First-principles data

HfAu3 in Pmmn, with the a axis shorter than b | r2SCAN+SOC (remark: not checked against measurements) | product ρλ of resistivity and mean free path (constant mean free path, along a) 16.9 ×10⁻¹⁶ Ω m² | product ρλ of resistivity and mean free path (constant mean free path, along b) 10.1 ×10⁻¹⁶ Ω m² | product ρλ of resistivity and mean free path (constant mean free path, along c) 23.7 ×10⁻¹⁶ Ω m² | product ρλ of resistivity and mean free path (constant mean free path, averaged over directions) 15.0 ×10⁻¹⁶ Ω m²